[GGA-PBE] YW3B2 (P6/mmm): atomic volume = 14.9 Å3/atom